{"formula": "Si3Ge (P-4m2) with Al on 4.17% of the Si sites (1.5×10²¹ cm⁻³)", "case": "ordered alloy, periodic array of neutral dopants, site beside 2 Si and 2 Ge, at the undoped r2SCAN lattice, site symmetry mm2, no spin-orbit coupling", "xc": "TASK on r2SCAN geometries", "remark": "not checked against measurements; another form is close in energy, and other methods may prefer it", "shift of the valence band edge on doping (aligned at the host's cores) [eV]": 0.194, "spectral weight kept by the valence band edge [%]": 94, "share of the valence band edge on Al [%]": 3.6, "shift of the conduction band edge on doping (aligned at the host's cores) [eV]": 0.102, "spectral weight kept by the conduction band edge [%]": 98, "share of the conduction band edge on Al [%]": 2.0}
{"formula": "2H-WSe2 (P63/mmc) with Ta on 3.12% of the W sites (5.0×10²⁰ cm⁻³)", "case": "bulk layered crystal, periodic array of neutral dopants, at the undoped r2SCAN+rVV10 lattice, no spin-orbit coupling", "xc": "r2SCAN on r2SCAN+rVV10 geometries", "remark": "not checked against measurements", "shift of the valence band edge on doping (aligned at the host's cores) [eV]": 0.056, "spectral weight kept by the valence band edge [%]": 97, "share of the valence band edge on Ta [%]": 3.1, "shift of the conduction band edge on doping (aligned at the host's cores) [eV]": 0.026, "spectral weight kept by the conduction band edge [%]": 98, "share of the conduction band edge on Ta [%]": 0.7}
{"formula": "GaAs (F-43m) with N on 6.25% of the As sites (1.4×10²¹ cm⁻³)", "case": "periodic array of neutral dopants, at the undoped r2SCAN lattice, no spin-orbit coupling", "xc": "HSE06 on r2SCAN geometries", "remark": "not checked against measurements", "shift of the valence band edge on doping (aligned at the host's cores) [eV]": -0.077, "spectral weight kept by the valence band edge [%]": 90, "share of the valence band edge on N [%]": 2.5, "shift of the conduction band edge on doping (aligned at the host's cores) [eV]": -0.751, "spectral weight kept by the conduction band edge [%]": 74, "share of the conduction band edge on N [%]": 6.3}
{"formula": "4H-SiC (P63mc) with As on 2.78% of the C sites (1.3×10²¹ cm⁻³)", "case": "periodic array of neutral dopants, site beside 4 Si (hexagonal), at the undoped r2SCAN lattice, site symmetry 3m, no spin-orbit coupling", "xc": "TASK on r2SCAN geometries", "remark": "not checked against measurements; another form is close in energy, and other methods may prefer it", "shift of the valence band edge on doping (aligned at the host's cores) [eV]": 0.100, "spectral weight kept by the valence band edge [%]": 85, "share of the valence band edge on As [%]": 10, "shift of the conduction band edge on doping (aligned at the host's cores) [eV]": -0.170, "spectral weight kept by the conduction band edge [%]": 96, "share of the conduction band edge on As [%]": 2.6}
{"formula": "InP (F-43m) with Bi on 6.25% of the P sites (1.2×10²¹ cm⁻³)", "case": "periodic array of neutral dopants, at the undoped r2SCAN+rVV10 lattice, no spin-orbit coupling", "xc": "r2SCAN", "remark": "not checked against measurements", "shift of the valence band edge on doping (aligned at the host's cores) [eV]": 0.191, "spectral weight kept by the valence band edge [%]": 86, "share of the valence band edge on Bi [%]": 14, "shift of the conduction band edge on doping (aligned at the host's cores) [eV]": 0.026, "spectral weight kept by the conduction band edge [%]": 94, "share of the conduction band edge on Bi [%]": 1.6}
{"formula": "B-doped Si3Ge (P-4m2, 0.694% of Si sites substituted, 2.5×10²⁰ cm⁻³)", "case": "ordered alloy, periodic array of neutral dopants, site beside 4 Si, at the undoped r2SCAN lattice, site symmetry -42m, no spin-orbit coupling", "xc": "LAK on r2SCAN geometries", "remark": "not checked against measurements; another form is close in energy, and other methods may prefer it", "shift of the valence band edge on doping (aligned at the host's cores) [eV]": 0.036, "spectral weight kept by the valence band edge [%]": 98, "share of the valence band edge on B [%]": 0.9, "shift of the conduction band edge on doping (aligned at the host's cores) [eV]": 0.012, "spectral weight kept by the conduction band edge [%]": 100, "share of the conduction band edge on B [%]": 0.0}
{"formula": "tellurium-doped InAs (F-43m) with a dopant concentration of 5.6×10²⁰ atoms/cm³ (3.12% of the arsenic replaced)", "case": "periodic impurity array (q = 0), undoped r2SCAN+rVV10 latt. params., w/o SOC", "xc": "r2SCAN", "remark": "not checked against measurements", "shift of the valence band edge on doping (aligned at the host's cores) [eV]": -0.053, "spectral weight kept by the valence band edge [%]": 99, "share of the valence band edge on Te [%]": 2.5, "shift of the conduction band edge on doping (aligned at the host's cores) [eV]": -0.020, "spectral weight kept by the conduction band edge [%]": 99, "share of the conduction band edge on Te [%]": 0.9}
{"formula": "2H-MoSe2 (P63/mmc) substitutionally doped with arsenic to 5.0×10²⁰ cm⁻³ (1.56% of the selenium sites)", "case": "non-SOC calculation, bulk layered phase, ordered array of charge-neutral dopants, undoped lattice constants from r2SCAN+rVV10", "xc": "r2SCAN on r2SCAN+rVV10 geometries", "remark": "not checked against measurements", "shift of the valence band edge on doping (aligned at the host's cores) [eV]": 0.057, "spectral weight kept by the valence band edge [%]": 96, "share of the valence band edge on As [%]": 2.1, "shift of the conduction band edge on doping (aligned at the host's cores) [eV]": 0.020, "spectral weight kept by the conduction band edge [%]": 99, "share of the conduction band edge on As [%]": 0.2}
{"formula": "SiGe (F-43m) with Tl on 6.25% of the Si sites (1.5×10²¹ cm⁻³)", "case": "ordered alloy, periodic array of neutral dopants, at the undoped r2SCAN lattice, no spin-orbit coupling", "xc": "HSE06 on r2SCAN geometries", "remark": "not checked against measurements", "shift of the valence band edge on doping (aligned at the host's cores) [eV]": 0.337, "spectral weight kept by the valence band edge [%]": 82, "share of the valence band edge on Tl [%]": 8.7, "shift of the conduction band edge on doping (aligned at the host's cores) [eV]": 0.086, "spectral weight kept by the conduction band edge [%]": 96, "share of the conduction band edge on Tl [%]": 3.1}
{"formula": "crystalline germanium (Fd-3m) with 3.4×10²⁰ cm⁻³ of gallium impurities occupying 0.781% of the lattice sites", "case": "periodic dopants in the neutral charge state, undoped r2SCAN lattice vectors, spin-orbit effects omitted, bottom of the conduction band taken at L", "xc": "TASK on r2SCAN geometries", "remark": "not checked against measurements", "shift of the valence band edge on doping (aligned at the host's cores) [eV]": 0.055, "spectral weight kept by the valence band edge [%]": 98, "share of the valence band edge on Ga [%]": 1.4, "shift of the conduction band edge on doping (aligned at the host's cores) [eV]": 0.030, "spectral weight kept by the conduction band edge [%]": 98, "share of the conduction band edge on Ga [%]": 0.4}
{"formula": "Al-doped β-Ga2O3 (C2/m, 2.5% of Ga sites substituted, 9.5×10²⁰ cm⁻³)", "case": "ordered neutral dopants, site CN = 6 (O neighbors), undoped-host lattice (r2SCAN), site sym. m, w/o SOC", "xc": "LAK on r2SCAN geometries", "remark": "not checked against measurements; another form is close in energy, and other methods may prefer it", "shift of the valence band edge on doping (aligned at the host's cores) [eV]": 0.012, "spectral weight kept by the valence band edge [%]": 99, "share of the valence band edge on Al [%]": 0.0, "shift of the conduction band edge on doping (aligned at the host's cores) [eV]": 0.024, "spectral weight kept by the conduction band edge [%]": 100, "share of the conduction band edge on Al [%]": 0.6}
{"formula": "β-Ga2O3 (C2/m) with Si on 4.17% of the Ga sites (1.6×10²¹ cm⁻³)", "case": "periodic array of neutral dopants, site beside 4 O, at the undoped r2SCAN lattice, site symmetry m, no spin-orbit coupling", "xc": "r2SCAN", "remark": "not checked against measurements", "shift of the valence band edge on doping (aligned at the host's cores) [eV]": -0.045, "spectral weight kept by the valence band edge [%]": 94, "share of the valence band edge on Si [%]": 0.1, "shift of the conduction band edge on doping (aligned at the host's cores) [eV]": -0.063, "spectral weight kept by the conduction band edge [%]": 99, "share of the conduction band edge on Si [%]": 1.1}
{"formula": "GaN (P63mc) with Sn on 2.78% of the Ga sites (1.2×10²¹ cm⁻³)", "case": "periodic array of neutral dopants, at the undoped r2SCAN lattice, no spin-orbit coupling", "xc": "r2SCAN", "remark": "not checked against measurements", "shift of the valence band edge on doping (aligned at the host's cores) [eV]": -0.043, "spectral weight kept by the valence band edge [%]": 98, "share of the valence band edge on Sn [%]": 0.3, "shift of the conduction band edge on doping (aligned at the host's cores) [eV]": -0.165, "spectral weight kept by the conduction band edge [%]": 97, "share of the conduction band edge on Sn [%]": 3.5}
{"formula": "As-doped Si3Ge (P-4m2, 2.08% of Si sites substituted, 7.5×10²⁰ cm⁻³)", "case": "ordered alloy, periodic array of neutral dopants, site beside 2 Si and 2 Ge, at the undoped r2SCAN lattice, site symmetry mm2, no spin-orbit coupling", "xc": "HSE06 on r2SCAN geometries", "remark": "not checked against measurements; another form is close in energy, and other methods may prefer it", "shift of the valence band edge on doping (aligned at the host's cores) [eV]": -0.050, "spectral weight kept by the valence band edge [%]": 99, "share of the valence band edge on As [%]": 1.6, "shift of the conduction band edge on doping (aligned at the host's cores) [eV]": -0.065, "spectral weight kept by the conduction band edge [%]": 99, "share of the conduction band edge on As [%]": 1.9}
{"formula": "GaAs (F-43m) with Ge on 6.25% of the Ga sites (1.4×10²¹ cm⁻³)", "case": "periodic array of neutral dopants, at the undoped r2SCAN lattice, no spin-orbit coupling", "xc": "HSE06 on r2SCAN geometries", "remark": "not checked against measurements", "shift of the valence band edge on doping (aligned at the host's cores) [eV]": -0.058, "spectral weight kept by the valence band edge [%]": 99, "share of the valence band edge on Ge [%]": 1.2, "shift of the conduction band edge on doping (aligned at the host's cores) [eV]": -0.295, "spectral weight kept by the conduction band edge [%]": 85, "share of the conduction band edge on Ge [%]": 9.5}
{"formula": "4H-SiC (P63mc) with a substitutional Sb concentration of 3.0×10²¹/cm³ (6.25% of Si lattice sites)", "case": "neutral dopants periodically arranged on quasi-cubic sites (4 C neighbors, symmetry 3m), undoped lattice constants from r2SCAN, SOC omitted", "xc": "HSE06 on r2SCAN geometries", "remark": "not checked against measurements; another form is close in energy, and other methods may prefer it", "shift of the valence band edge on doping (aligned at the host's cores) [eV]": -0.099, "spectral weight kept by the valence band edge [%]": 97, "share of the valence band edge on Sb [%]": 3.1, "shift of the conduction band edge on doping (aligned at the host's cores) [eV]": -0.271, "spectral weight kept by the conduction band edge [%]": 97, "share of the conduction band edge on Sb [%]": 17}
{"formula": "SiGe (F-43m) with Pb on 3.12% of the Ge sites (7.3×10²⁰ cm⁻³)", "case": "ordered alloy, periodic array of neutral dopants, at the undoped r2SCAN lattice, no spin-orbit coupling", "xc": "TASK on r2SCAN geometries", "remark": "not checked against measurements", "shift of the valence band edge on doping (aligned at the host's cores) [eV]": 0.052, "spectral weight kept by the valence band edge [%]": 97, "share of the valence band edge on Pb [%]": 3.6, "shift of the conduction band edge on doping (aligned at the host's cores) [eV]": -0.004, "spectral weight kept by the conduction band edge [%]": 98, "share of the conduction band edge on Pb [%]": 2.3}
{"formula": "Si3Ge (space group P-4m2) with 4.17% of the Si atoms replaced by In (1.5×10²¹ cm⁻³)", "case": "ordered alloy, periodic array of neutral dopants, site beside 2 Si and 2 Ge, at the undoped r2SCAN lattice, site symmetry mm2, no spin-orbit coupling", "xc": "LAK on r2SCAN geometries", "remark": "not checked against measurements; another form is close in energy, and other methods may prefer it", "shift of the valence band edge on doping (aligned at the host's cores) [eV]": 0.316, "spectral weight kept by the valence band edge [%]": 82, "share of the valence band edge on In [%]": 10, "shift of the conduction band edge on doping (aligned at the host's cores) [eV]": 0.082, "spectral weight kept by the conduction band edge [%]": 97, "share of the conduction band edge on In [%]": 2.4}
{"formula": "bismuth-doped GaAs (F-43m) with a dopant concentration of 6.9×10²⁰ atoms/cm³ (3.12% of the arsenic replaced)", "case": "neutral dopants in a periodic supercell, undoped r2SCAN lattice parameters, without SOC", "xc": "r2SCAN", "remark": "not checked against measurements", "shift of the valence band edge on doping (aligned at the host's cores) [eV]": 0.081, "spectral weight kept by the valence band edge [%]": 95, "share of the valence band edge on Bi [%]": 6.7, "shift of the conduction band edge on doping (aligned at the host's cores) [eV]": 0.014, "spectral weight kept by the conduction band edge [%]": 95, "share of the conduction band edge on Bi [%]": 0.7}
{"formula": "InGaZnO4:Sb (R3m) at a doping concentration of 7.7×10²⁰ cm⁻³ (6.25% of In replaced)", "case": "crystal with separate Ga and Zn layers, neutral dopants in a periodic supercell, undoped r2SCAN lattice parameters, without SOC", "xc": "TASK on r2SCAN geometries", "remark": "not checked against measurements", "shift of the valence band edge on doping (aligned at the host's cores) [eV]": -0.007, "spectral weight kept by the valence band edge [%]": 100, "share of the valence band edge on Sb [%]": 0.0}
{"formula": "2H-MoS2 (P63/mmc) substitutionally doped with phosphorus to 7.7×10²⁰ cm⁻³ (2.08% of the sulfur sites)", "case": "non-SOC calculation, bulk layered phase, ordered array of charge-neutral dopants, undoped lattice constants from r2SCAN+rVV10", "xc": "r2SCAN on r2SCAN+rVV10 geometries", "remark": "not checked against measurements", "shift of the valence band edge on doping (aligned at the host's cores) [eV]": 0.097, "spectral weight kept by the valence band edge [%]": 94, "share of the valence band edge on P [%]": 3.7, "shift of the conduction band edge on doping (aligned at the host's cores) [eV]": 0.023, "spectral weight kept by the conduction band edge [%]": 97, "share of the conduction band edge on P [%]": 0.1}
{"formula": "crystalline silicon (Fd-3m) with 2.3×10²⁰ cm⁻³ of boron impurities occupying 0.463% of the lattice sites", "case": "neutral dopants in a periodic supercell, undoped r2SCAN lattice parameters, without SOC", "xc": "LAK on r2SCAN geometries", "remark": "not checked against measurements", "shift of the valence band edge on doping (aligned at the host's cores) [eV]": 0.032, "spectral weight kept by the valence band edge [%]": 99, "share of the valence band edge on B [%]": 0.9, "shift of the conduction band edge on doping (aligned at the host's cores) [eV]": 0.022, "spectral weight kept by the conduction band edge [%]": 100, "share of the conduction band edge on B [%]": 0.1}
{"formula": "2H-WSe2 (P63/mmc) with As on 1% of the Se sites (3.2×10²⁰ cm⁻³)", "case": "bulk layered crystal, periodic array of neutral dopants, at the undoped r2SCAN+rVV10 lattice, no spin-orbit coupling", "xc": "r2SCAN on r2SCAN+rVV10 geometries", "remark": "not checked against measurements", "shift of the valence band edge on doping (aligned at the host's cores) [eV]": 0.043, "spectral weight kept by the valence band edge [%]": 96, "share of the valence band edge on As [%]": 1.7, "shift of the conduction band edge on doping (aligned at the host's cores) [eV]": 0.015, "spectral weight kept by the conduction band edge [%]": 99, "share of the conduction band edge on As [%]": 0.1}
{"formula": "β-phase Ga2O3 (C2/m) at a doping level of 3.2×10²¹ cm⁻³ (In substituting for 8.33% of the Ga atoms)", "case": "periodically repeated neutral dopants, site with 6 O neighbors, r2SCAN lattice constants of the pristine host, no SOC", "xc": "TASK on r2SCAN geometries", "remark": "not checked against measurements", "shift of the valence band edge on doping (aligned at the host's cores) [eV]": -0.036, "spectral weight kept by the valence band edge [%]": 94, "share of the valence band edge on In [%]": 0.8, "shift of the conduction band edge on doping (aligned at the host's cores) [eV]": 0.010, "spectral weight kept by the conduction band edge [%]": 99, "share of the conduction band edge on In [%]": 5.7}
{"formula": "heavily Ga-doped ZnO (P6₃mc) at a doping level of 5.9×10²⁰ cm⁻³ (1.39% of Zn replaced)", "case": "neutral dopants in a periodic supercell, undoped r2SCAN lattice parameters, without SOC", "xc": "LAK on r2SCAN geometries", "remark": "not checked against measurements", "shift of the valence band edge on doping (aligned at the host's cores) [eV]": -0.023, "spectral weight kept by the valence band edge [%]": 97, "share of the valence band edge on Ga [%]": 0.0, "shift of the conduction band edge on doping (aligned at the host's cores) [eV]": -0.046, "spectral weight kept by the conduction band edge [%]": 99, "share of the conduction band edge on Ga [%]": 1.3}
{"formula": "SiGe (space group F-43m) doped with B to 1.5×10²¹ cm⁻³ (6.25% substitution of Ge)", "case": "ordered alloy, neutral dopants in a periodic supercell, undoped r2SCAN lattice parameters, without SOC", "xc": "HSE06 on r2SCAN geometries", "remark": "not checked against measurements", "shift of the valence band edge on doping (aligned at the host's cores) [eV]": 0.150, "spectral weight kept by the valence band edge [%]": 98, "share of the valence band edge on B [%]": 3.2, "shift of the conduction band edge on doping (aligned at the host's cores) [eV]": 0.083, "spectral weight kept by the conduction band edge [%]": 97, "share of the conduction band edge on B [%]": 0.7}
{"formula": "beryllium-doped InP (F-43m) with a dopant concentration of 7.3×10²⁰ atoms/cm³ (3.7% of the indium replaced)", "case": "periodic impurity array (q = 0), undoped r2SCAN+rVV10 latt. params., w/o SOC", "xc": "HSE06 on r2SCAN geometries", "remark": "not checked against measurements", "shift of the valence band edge on doping (aligned at the host's cores) [eV]": 0.067, "spectral weight kept by the valence band edge [%]": 98, "share of the valence band edge on Be [%]": 0.4, "shift of the conduction band edge on doping (aligned at the host's cores) [eV]": 0.056, "spectral weight kept by the conduction band edge [%]": 100, "share of the conduction band edge on Be [%]": 0.8}
{"formula": "W-doped β-Ga2O3 (C2/m, 2.5% of Ga sites substituted, 9.5×10²⁰ cm⁻³)", "case": "periodically repeated neutral dopants, site with 6 O neighbors, r2SCAN lattice constants of the pristine host, no SOC", "xc": "TASK on r2SCAN geometries", "remark": "not checked against measurements", "shift of the valence band edge on doping (aligned at the host's cores) [eV]": -0.020, "spectral weight kept by the valence band edge [%]": 99, "share of the valence band edge on W [%]": 0.1, "spin splitting of the valence band edge (minority minus majority) [eV]": 0.010, "shift of the conduction band edge on doping (aligned at the host's cores) [eV]": 0.071, "spectral weight kept by the conduction band edge [%]": 94}
{"formula": "4H-SiC (P63mc) with a substitutional Sb concentration of 1.0×10²¹/cm³ (2.08% of C lattice sites)", "case": "ordered neutral h-site dopants, 4 Si neighbors, undoped-host lattice (r2SCAN), site sym. 3m, w/o SOC", "xc": "HSE06 on r2SCAN geometries", "remark": "not checked against measurements; another form is close in energy, and other methods may prefer it", "shift of the valence band edge on doping (aligned at the host's cores) [eV]": 0.251, "spectral weight kept by the valence band edge [%]": 63, "share of the valence band edge on Sb [%]": 22, "shift of the conduction band edge on doping (aligned at the host's cores) [eV]": -0.131, "spectral weight kept by the conduction band edge [%]": 97, "share of the conduction band edge on Sb [%]": 3.5}
{"formula": "Te-doped Si3Ge (P-4m2, 6.25% of Ge sites substituted, 7.5×10²⁰ cm⁻³)", "case": "ordered alloy, neutral dopants in a periodic supercell, undoped r2SCAN lattice parameters, without SOC", "xc": "LAK on r2SCAN geometries", "remark": "not checked against measurements", "shift of the valence band edge on doping (aligned at the host's cores) [eV]": -0.084, "spectral weight kept by the valence band edge [%]": 98, "share of the valence band edge on Te [%]": 2.4, "shift of the conduction band edge on doping (aligned at the host's cores) [eV]": -0.348, "spectral weight kept by the conduction band edge [%]": 78, "share of the conduction band edge on Te [%]": 9.3}
{"formula": "InGaZnO4:Nb (R3m) at a doping concentration of 7.7×10²⁰ cm⁻³ (6.25% of Ga replaced)", "case": "Ga/Zn layer-ordered crystal, periodic neutral dopants on Cs sites, pristine r2SCAN cell, no SOC", "xc": "LAK on r2SCAN geometries", "remark": "not checked against measurements; another form is close in energy, and other methods may prefer it", "shift of the valence band edge on doping (aligned at the host's cores) [eV]": -0.028, "spectral weight kept by the valence band edge [%]": 96, "share of the valence band edge on Nb [%]": 0.2, "spin splitting of the valence band edge (minority minus majority) [eV]": 0.004, "shift of the conduction band edge on doping (aligned at the host's cores) [eV]": 0.039, "spectral weight kept by the conduction band edge [%]": 98}
{"formula": "ZnO (space group P63mc) doped with 2.6×10²¹ cm⁻³ Ca (6.25% of the Zn sublattice)", "case": "neutral dopants in a periodic supercell, undoped r2SCAN lattice parameters, without SOC", "xc": "HSE06 on r2SCAN geometries", "remark": "not checked against measurements", "shift of the valence band edge on doping (aligned at the host's cores) [eV]": -0.016, "spectral weight kept by the valence band edge [%]": 90, "share of the valence band edge on Ca [%]": 0.4, "shift of the conduction band edge on doping (aligned at the host's cores) [eV]": 0.149, "spectral weight kept by the conduction band edge [%]": 93, "share of the conduction band edge on Ca [%]": 1.1}